- K4Er(P3O9)2Cl·3H2O (P63/m): r²SCAN elastic constant C11 33.9 GPa, elastic constant C12 12.9 GPa, elastic constant C13 25.0 GPa, elastic constant C33 96.1 GPa, elastic constant C44 23.2 GPa
- FeIn2O6Sn (P1): r2SCAN+U elastic constant C45 -7.0 GPa, elastic constant C46 4.1 GPa, elastic constant C56 -5.8 GPa
- SbSe2 (R-3m): r2SCAN+rVV10 elastic constant C11 82.3 GPa, elastic constant C12 39.8 GPa, elastic constant C13 15.0 GPa, elastic constant C33 31.2 GPa, elastic constant C44 7.4 GPa, elastic constant C14 -2.5 GPa
- Cu2GeLaP (P4/nmm): r²SCAN elastic constant C11 178 GPa, elastic constant C12 67.3 GPa, elastic constant C13 77.3 GPa, elastic constant C33 179 GPa, elastic constant C44 64.1 GPa, elastic constant C66 55.6 GPa
- Ba2PtZn2 (C2/m): r²SCAN elastic constant C11 47.1 GPa, elastic constant C12 24.1 GPa, elastic constant C13 20.4 GPa, elastic constant C22 52.2 GPa, elastic constant C23 27.6 GPa, elastic constant C33 45.4 GPa
- BaP10 (Cmc21): r²SCAN elastic constant C11 155 GPa, elastic constant C12 9.0 GPa, elastic constant C13 8.0 GPa, elastic constant C22 40.9 GPa, elastic constant C23 9.0 GPa, elastic constant C33 57.4 GPa
- As2CaO6 (P-31m): r²SCAN elastic constant C11 328 GPa, elastic constant C12 126 GPa, elastic constant C13 59.4 GPa, elastic constant C33 158 GPa, elastic constant C44 53.7 GPa, elastic constant C15 22.0 GPa
- InNb2O6 (C2/m): r²SCAN elastic constant C11 171 GPa, elastic constant C12 79.6 GPa, elastic constant C13 54.8 GPa, elastic constant C22 256 GPa, elastic constant C23 29.8 GPa, elastic constant C33 97.1 GPa
- Br3CdPZn2 (Pm): r2SCAN+rVV10 elastic constant C46 -1.5 GPa
- Mg5TiZn6 (Cmmm): r²SCAN elastic constant C11 137 GPa, elastic constant C12 5.7 GPa, elastic constant C13 60.0 GPa, elastic constant C22 127 GPa, elastic constant C23 59.1 GPa, elastic constant C33 78.5 GPa
- CO5Sc6 (C2/m): r²SCAN elastic constant C11 350 GPa, elastic constant C12 97.6 GPa, elastic constant C13 106 GPa, elastic constant C22 347 GPa, elastic constant C23 108 GPa, elastic constant C33 337 GPa
- CoSc2SnO6 (R3): r2SCAN+U elastic constant C15 -4.0 GPa
- BrClEu (Pnma): r2SCAN+rVV10 elastic constant C44 23.6 GPa, elastic constant C55 20.2 GPa, elastic constant C66 27.4 GPa
- Cu4FeGe2S8Zn (Amm2): r²SCAN elastic constant C44 49.2 GPa, elastic constant C55 49.2 GPa, elastic constant C66 20.3 GPa
- CeFe2Si2 (I4/mmm): r²SCAN elastic constant C11 181 GPa, elastic constant C12 92.9 GPa, elastic constant C13 72.2 GPa, elastic constant C33 210 GPa, elastic constant C44 72.4 GPa, elastic constant C66 96.3 GPa
- InSe5Y6 (C2/m): r2SCAN+rVV10 elastic constant C44 64.9 GPa, elastic constant C55 65.4 GPa, elastic constant C66 46.2 GPa, elastic constant C15 -26.3 GPa, elastic constant C25 25.3 GPa, elastic constant C35 0.1 GPa
- AgS8Y5 (I-4): r²SCAN elastic constant C11 118 GPa, elastic constant C12 22.5 GPa, elastic constant C13 45.5 GPa, elastic constant C33 152 GPa, elastic constant C44 33.0 GPa, elastic constant C66 10.8 GPa
- LuScO3 (Pnma): r²SCAN elastic constant C11 383 GPa, elastic constant C12 133 GPa, elastic constant C13 126 GPa, elastic constant C22 223 GPa, elastic constant C23 119 GPa, elastic constant C33 314 GPa
- GaNSnSr2 (P21/m): r2SCAN+rVV10 elastic constant C11 106 GPa, elastic constant C12 27.2 GPa, elastic constant C13 27.9 GPa, elastic constant C22 118 GPa, elastic constant C23 23.0 GPa, elastic constant C33 75.2 GPa
- AlCr4CuTe8 (F-43m): r2SCAN+rVV10 elastic constant C11 94.0 GPa, elastic constant C12 45.7 GPa, elastic constant C44 33.3 GPa
- C28H34N4O2 (P-1): r2SCAN+rVV10 elastic constant C24 -18.7 GPa, elastic constant C25 -1.7 GPa, elastic constant C26 -4.8 GPa, elastic constant C34 -2.7 GPa, elastic constant C35 -0.4 GPa, elastic constant C36 -1.2 GPa
- Al3AuSr (I4mm): r²SCAN elastic constant C11 130 GPa, elastic constant C12 26.0 GPa, elastic constant C13 59.0 GPa, elastic constant C33 117 GPa, elastic constant C44 47.9 GPa, elastic constant C66 40.2 GPa
- Al4PtSi (R-3m): r²SCAN elastic constant C11 165 GPa, elastic constant C12 110 GPa, elastic constant C13 57.9 GPa, elastic constant C33 183 GPa, elastic constant C44 55.5 GPa, elastic constant C14 -12.2 GPa
- SrZnCr(PO4)2 (P-1): r2SCAN+U elastic constant C45 4.7 GPa, elastic constant C46 2.9 GPa, elastic constant C56 6.8 GPa